monoclinic Hf5Nb4C6 [C2/m]
functional: r²SCAN
shear modulus: 127 GPa
Young's modulus: 318 GPa